Computed values

When the etch step (*N)3Si(OH) + H2O(g) → (*N)2Si(OH)2 + *NH (H2O breaking the Si-N back bond) on Si3N4 (amorphous, surface NH2: 4.3 nm⁻², surface NH: 4.3 nm⁻²) (at the Si that starts bonded to O at 1.65, N at 1.73, N at 1.78 and N at 1.79 Å, whose 1.79 Å bond breaks, 1.16 nm² cell) is calculated with RPBE//r²SCAN+rVV10 (remark: not checked against measurements; one patch of a glass that a learned potential made; one site of one small amorphous model; the surface is metastable, as it has a lower form), the adsorption energy E_ads before reaction (negative = exothermic) is -0.32 eV. We ran rev-vdW-DF2//r²SCAN+rVV10 on the etch step *GaF + HF(g) → *GaF-F + H (on 1 O), where F is shared with In (HF splitting its H-F bond; once the site has reacted with 1 HF) on bare a-InGaZnO4 (at a site with one Ga that starts bonded to O at 1.87, O at 1.89, O at 1.90, O at 1.94 and F at 2.20 Å, 1.16 nm² cell) (remark: not checked against measurements; one patch of a glass that a learned potential made; the reference surface relaxed to a lower form) and found that its adsorption energy E_ads before reaction (negative = exothermic) is -0.60 eV.